carbon vacancy near the interface of SiO2 with the two polar faces of 4H-SiC in model 3, 6.4 Å into the 4H-SiC from interface 1, the Si face, (0001), of 4H-SiC against SiO2, at a site bonded to 4 Si / HSE06 hybrid DFT (remark: one site in one model; this method missed its lab check) / thermodynamic transition level ε(+2/+1) relative to the 4H-SiC valence band maximum 1.52 eV / +2/+1 transition level below the CBM of 4H-SiC 1.61 eV / (+2/+1) charge transition level above the VBM of amorphous SiO2 3.96 eV / (+2/+1) charge transition level below the CBM of amorphous SiO2 3.52 eV / thermodynamic transition level ε(+1/0) relative to the 4H-SiC valence band maximum 1.60 eV / +1/0 transition level below the CBM of 4H-SiC 1.53 eV